Calculated properties

DFT (r2SCAN) predicts that ordered TiSn0.125Si0.875 (P-1) has a magnetic moment of 0.0 μB per atom. DFT (r2SCAN) predicts that Zr30RuSn18Si5 (zirconium ruthenium tin silicide) (R-3m) has a magnetic moment of 0.0 μB per atom. DFT (PBEsol) predicts that BaNi3Si2 (barium nickel silicide) (P6_3/mmc) has a magnetic moment of 0.0 μB per atom. DFT (r2SCAN) predicts that LiPd6Pb intermetallic (Fm-3m) has a magnetic moment of 0.0 μB per atom. DFT (r2SCAN) gives Pd7Ge (palladium germanide) (Fm-3m) a magnetic moment of 0.0 μB per atom. r2SCAN+rVV10 predicts that Ho2SnI2 (holmium tin iodide) (R-3m) (remark: 4f moments left out) has a magnetic moment of 0.0 μB per atom. hybrid DFT (HSE06) gives indium oxyhydroxide (InO(OH)) (Pmn2_1) a magnetic moment of 0.0 μB per atom. DFT (r2SCAN) gives Sr2Rh3P3 (strontium rhodium phosphide) (Immm) a magnetic moment of 0.0 μB per atom. hybrid DFT (HSE06) predicts that Cu8Ti15IrO40 (copper titanium iridium oxide) (P1) (remark: the magnetic order is undecided) has a magnetic moment of 0.0 μB per atom. DFT (r2SCAN) predicts that NaTiBO4 (I-4) has a magnetic moment of 0.0 μB per atom. hybrid DFT (HSE06) predicts that ScSbO4 (C2/c) has a magnetic moment of 0.0 μB per atom. hybrid DFT (HSE06) gives InSiS3 (P-31m) a magnetic moment of 0.0 μB per atom. DFT (r2SCAN) gives NiIrP (nickel iridium phosphide) (F-43m) a magnetic moment of 0.0 μB per atom. r2SCAN+rVV10 gives indium(I) sulfide (In2S) (R-3m) a magnetic moment of 0.0 μB per atom. r2SCAN+rVV10 predicts that SbN (P3m1) has a magnetic moment of 0.0 μB per atom. DFT (r2SCAN) predicts that Y2MnOs3 intermetallic (P6_3/mmc) has a magnetic moment of 0.0 μB per atom.